First-principles data

We ran LDA on Al1 K1 O6 Zr2 (Amm2) and found that its electron effective mass is 0.61 m_0.
When Pb2ZrTiO6 (Fm-3m) is calculated with PBE+U, the electron effective mass is 0.28 m_0.
We ran r²SCAN on thortveitite-type Mg2As2O7 (C2/m) (+1% uniaxial strain along [100]) and found that its electron effective mass is 0.42 m_0.
When Al2 La1 O6 Y1 (I4̄2m) is calculated with r²SCAN, the electron effective mass is 0.62 m_0.
We ran GGA-PBE on Cu3 Nb1 S1 Se3 (R3m) ((112̄0) plane strained biaxially by +1%) (remark: doubtful) and found that its electron effective mass is 1.14 m_0.
We ran GGA-PBE on Cu1 S2 Sc1 (P3m1) and found that its electron effective mass is 0.78 m_0.
When ordered Hf₀.₅Zr₀.₅GeO₄ (P4̄m2) is calculated with GGA-PBE, the electron effective mass is 0.25 m_0.
We ran RPBE on a sheet of GeSb2Se2Te2 (+0.75% biaxial strain in its plane) and found that its electron effective mass is 0.13 m_0.
When ordered PbHf₀.₅Ti₀.₅O₃ (P4mm) ((100) plane strained biaxially by -1.5%) is calculated with r²SCAN, the electron effective mass is 0.55 m_0.
When gamma-MgH₂ (Pbcn) ((001) plane strained biaxially by +2%) is calculated with GGA-PBE, the electron effective mass is 0.43 m_0.
We ran r²SCAN on Al1 B1 In2 N4 (Cm) (at the lattice parameters of Ga₂AlBN₄) and found that its electron effective mass is 0.33 m_0.
When ordered BaHf₀.₅Ti₀.₅O₃ (Fm3̄m) is calculated with GGA-PBEsol, the electron effective mass is 0.61 m_0.
We ran LDA on ordered AlSe₀.₅S₀.₅ (P6̄m2) and found that its electron effective mass is 0.79 m_0.
When ordered Mg₀.₂₅Cd₀.₂₅Zn₀.₅Te (Cm) is calculated with GGA-PBEsol, the electron effective mass is 0.10 m_0.
When clinopyroxene CaMgSi₂O₆ (+2% (001) biaxial strain, out-of-plane dimension fixed) is calculated with GGA-PBEsol, the electron effective mass is 0.43 m_0.
When a sheet of Bi2SeTe2 (+2% uniaxial strain in its plane, at right angles to a shortest lattice vector, other dimensions held) is calculated with r²SCAN, the electron effective mass is 0.12 m_0.
We ran LDA on K1 La1 O6 Ti2 (P4/mmm) ((100) plane strained biaxially by -3%) and found that its electron effective mass is 0.56 m_0.
When an isolated sheet of Br2 Ti1 (uniaxial strain of +1.2% parallel to the shortest primitive vector) is calculated with r²SCAN (remark: doubtful: the gap is so narrow that the bands may be inverted), the electron effective mass is 1.45 m_0.
We ran GGA-PBEsol on pyrochlore Cd₂Sb₂O₇ (uniaxial [001] strain of +1%) (remark: doubtful: the differences between the cells may be largely numerical noise or rounding) and found that its electron effective mass is 0.18 m_0.
When Ce3 Hf1 O8 (P4/mmm) is calculated with GGA-PBE (remark: doubtful), the electron effective mass is 7.39 m_0.
We ran optB88-vdW on ordered Ge₀.₃Si₀.₇ (I4̄m2) and found that its electron effective mass is 0.27 m_0.
We ran vdW-DF-cx on baddeleyite-type HfO₂ and found that its electron effective mass is 1.25 m_0.
We ran GGA-PBEsol on Al1 In3 N7 Sc3 (Cm) (+3% (001) biaxial strain, out-of-plane dimension fixed) and found that its electron effective mass is 0.18 m_0.
We ran GGA-PBEsol on an isolated sheet of ordered Ge₀.₅Sn₀.₅SSe (under an in-plane biaxial strain of +1.2%) (remark: doubtful: the gap is so narrow that the bands may be inverted) and found that its electron effective mass is 0.33 m_0.
When Hf1 N8 Sn5 (F4̄3m) is calculated with GGA-PBEsol, the electron effective mass is 0.13 m_0.
When In1 N6 Sc5 (C2/m) is calculated with GGA-PBE, the electron effective mass is 0.42 m_0.
We ran LDA on a sheet of HfZrS4 (+1% biaxial strain in its plane) (remark: doubtful) and found that its electron effective mass is 0.47 m_0.
We ran GGA-PBE on YScAl4N6 (Cm) (+0.75% biaxial strain in the (001) plane) and found that its electron effective mass is 0.41 m_0.
When AgCu3O2 (R-3m) is calculated with GGA-PBE, the electron effective mass is 0.83 m_0.
We ran GLLB-SC on Si2N2O (Cmc21) (+2.4% uniaxial strain along [100], other dimensions held) and found that its electron effective mass is 0.48 m_0.
When KO4I (I41/a) (on the lattice of KO4Br) is calculated with r²SCAN, the electron effective mass is 0.69 m_0.
We ran GGA-PBE on Fe2 Hf1 O6 Zn1 (R3) (remark: doubtful) and found that its electron effective mass is 3.89 m_0.